Simulation summary

formula, space group, case, theory, result
SrHfO3, "Cmcm, orthorhombic", biaxially strained by +3% in the (001) plane, MACE-MPA-0+D3(BJ) (machine-learned potential), "energy relative to the unstrained cell 20.59 meV/atom; mean in-plane stress, positive in tension 7.760 GPa"
rock-salt PbS, -, applied [110]–[001] shear of +3%, rVV10, energy relative to the unstrained cell 1.483 meV/atom; shear stress 0.578 GPa
BeZn4SeTe4, Imm2, -1.5% biaxial strain in the (001) plane, PBEsol, "energy relative to the unstrained cell 2.779 meV/atom; mean in-plane stress, positive in tension -1.186 GPa"
LiThNSe, "R-3m, rhombohedral", applied [11-20]–[1-100] shear of +6.75%, r2SCAN+SOC, energy relative to the unstrained cell 11.85 meV/atom; shear stress 2.933 GPa
3R-WSe2, R3m, "+1% biaxial strain in the (0001) plane, other dimensions held", LDA, "energy relative to the unstrained cell 2.888 meV/atom; mean in-plane stress, positive in tension 2.434 GPa"
stannite Cu2CdSiTe4, "I-42m, tetragonal", biaxially strained by +2% in the (110) plane, PBEsol, "energy relative to the unstrained cell 6.684 meV/atom; mean in-plane stress, positive in tension 1.936 GPa"
ordered Sn0.5Ge2.5C, "R3m, rhombohedral", "+1.5% (0001) biaxial strain, out-of-plane dimension fixed", PET-OMAD-S (machine-learned potential), "energy relative to the unstrained cell 4.533 meV/atom; mean in-plane stress, positive in tension 2.486 GPa"
Cu4Zn2Si2Se5S3, "P1, triclinic", applied [001]–[100] shear of +4.5%, PBEsol, energy relative to the unstrained cell 3.412 meV/atom; shear stress 1.244 GPa
HfZrTiS6, Cm, -1.2% uniaxial strain along [010], r2SCAN+D3(BJ), "energy relative to the unstrained cell 1.419 meV/atom; uniaxial stress, positive in tension -1.776 GPa"
KBrCl2, R-3m, +4.5% shear strain between [1-100] and [0001], PBEsol, energy relative to the unstrained cell 0.074 meV/atom; shear stress 0.014 GPa
LiScC, F-43m, +1% uniaxial strain along [111], SCAN, "energy relative to the unstrained cell 0.405 meV/atom; uniaxial stress, positive in tension 1.306 GPa"
Ag2Al2SSe3, "C2, monoclinic", uniaxial strain ∥ [100]: +2.4%, OFR2, "energy relative to the unstrained cell 1.748 meV/atom; uniaxial stress, positive in tension 1.069 GPa"
SrNiF6, "R-3m, rhombohedral", biaxially strained by -1.5% in the (11-20) plane, r2SCAN, "energy relative to the unstrained cell 2.311 meV/atom; mean in-plane stress, positive in tension -2.142 GPa"
LiO, "C2/m, monoclinic", uniaxial strain ∥ [010]: -3.6%, PET-OMat-S+D3(BJ) (machine-learned potential), "energy relative to the unstrained cell 3.549 meV/atom; uniaxial stress, positive in tension -3.341 GPa"
AlB2P3, "P3m1, trigonal", uniaxial strain ∥ [0001]: -1.5%, OFR2, "energy relative to the unstrained cell 3.237 meV/atom; uniaxial stress, positive in tension -4.643 GPa"
ordered AlP0.75As0.25, "I-42m, tetragonal", "ε = +2.4% along [001], all other strain components zero", LDA, "energy relative to the unstrained cell 4.585 meV/atom; uniaxial stress, positive in tension 3.010 GPa"